Compound  Symmetry  Theory  Shear modulus (VRH average) [GPa]  Modulus of elasticity (Hill average) [GPa]  Stiffness matrix element C11 [GPa]  Stiffness matrix element C12 [GPa]  Stiffness matrix element C13 [GPa]  Stiffness matrix element C33 [GPa]
Zn4MgO5  I4/m  SevenNet-l3i5 (machine-learned potential)  65.23  173.0  239.4  123.0  134.2  229.7